Cu2CdSiSe3Te (Cm) by TASK -> hole effective mass mh* harmonically averaged over directions 0.456 m_e
NaInS2 (P3m1) by SOGGA (remark: doubtful) -> hole effective mass mh* harmonically averaged over directions 0.686 m_e
Mg3ScGaO6 (R3m) by r²SCAN -> hole effective mass mh* harmonically averaged over directions 1.315 m_e
Pb2ZnS3 (Cmcm) by r²SCAN -> hole effective mass mh* harmonically averaged over directions 0.539 m_e
ZnIn4P4Se (R3m) by GGA-PBEsol -> hole effective mass mh* harmonically averaged over directions 0.143 m_e
ordered La2Se2.75S0.25 (Pm) by GGA-PBEsol -> hole effective mass mh* harmonically averaged over directions 0.480 m_e, Voigt–Reuss–Hill shear modulus 32.68 GPa, isotropic Young's modulus in the Voigt–Reuss–Hill (VRH) scheme 84.41 GPa, highest zone-center phonon frequency of the computed cell 245.2 cm⁻¹, ΔH_mix relative to La2S3 (Pnma) and La2Se3 (Pnma) 1.912 meV atom⁻¹, Voigt-Reuss-Hill Poisson ratio ν_VRH 0.291
SrCaSn2N4 (P4mm) by r²SCAN+D3(BJ)-ATM (remark: doubtful) -> hole effective mass mh* harmonically averaged over directions 0.770 m_e
Li2AcBS4 (I-42m) by r²SCAN -> hole effective mass mh* harmonically averaged over directions 0.790 m_e
KLiZnO2 (P3m1) by PBEsol+D3 -> hole effective mass mh* harmonically averaged over directions 1.161 m_e
SrCaHf3O8 (Cm) by vdW-DF-cx (remark: doubtful) -> hole effective mass mh* harmonically averaged over directions 2.369 m_e
InAl5As4Sb2 (P3m1) by LAK (remark: doubtful: the gap is so narrow that the bands may be inverted) -> hole effective mass mh* harmonically averaged over directions 0.251 m_e
LiAgTa2O6 (R3) by GGA-PBEsol (remark: doubtful) -> hole effective mass mh* harmonically averaged over directions 1.884 m_e
Li2TlAsS4 (I-42m) by r²SCAN (remark: doubtful) -> hole effective mass mh* harmonically averaged over directions 0.741 m_e
InAl5P4As2 (P3m1) by PBEsol+D3(BJ) -> hole effective mass mh* harmonically averaged over directions 0.286 m_e
Ag2RaSiS4 (I-42m) by r²SCAN -> hole effective mass mh* harmonically averaged over directions 0.584 m_e
Hf2CN4 (P-3m1) by r²SCAN -> hole effective mass mh* harmonically averaged over directions 1.333 m_e